| compound | system | method | remark | energy of the transition state relative to the gas-phase reactant [eV] |
|---|---|---|---|---|
| loss of one H atom from adsorbed NH3 to the Rh(211) surface, leaving NH2* and H*, at a chlorine precoverage of 5.6 atoms per nm² | 1.07 nm² cell | rev-vdW-DF2 | this method missed its lab check on clean surfaces' barriers; the barrier may be too high, as the path starts above the reactants' lowest state; the layer rearranges into a higher form than its reference, and a lower one may exist; any barrier to entering the layer is left out | 0.23 |
| reaction HF* → F* + H* on Ru/Si-terminated CsCl-type RuSi(110) precovered with 14.4 F per nm² | 0.97 nm² cell | r2SCAN+rVV10//rev-vdW-DF2 | the same calculation in rev-vdW-DF2 missed its lab check on clean surfaces' barriers; the layer has a lower arrangement that the search missed; the surface itself rearranges; counts from the reactant's rearranged layer; the search may have missed a lower arrangement of the layer; may include a further rebuilding of the surface; the layer is metastable | 1.05 |
| loss of one H atom from adsorbed HCOOH to the Ru(10-15) surface, leaving COOH* and H*, at an oxygen precoverage of 8.9 atoms per nm² | 1.35 nm² cell | r2SCAN+rVV10//rev-vdW-DF2 | the same calculation in rev-vdW-DF2 missed its lab check on clean surfaces' barriers; the layer rearranges into a higher form than its reference, and a lower one may exist; the search may have missed a lower arrangement of the layer; any barrier to entering the layer is left out | -0.08 |
| loss of one Cl atom from adsorbed IrCl3 to the Ir(111) surface, leaving IrCl2* and Cl*, at a boron precoverage of 21.3 atoms per nm² | 1.03 nm² cell | optB88-vdW//rev-vdW-DF2 | the same calculation in rev-vdW-DF2 missed its lab check on clean surfaces' barriers; the barrier may be too high, as the path starts above the reactants' lowest state; the saddle has no imaginary mode on a rigid slab; the surface itself rearranges; the search may have missed a lower arrangement of the layer | -5.12 |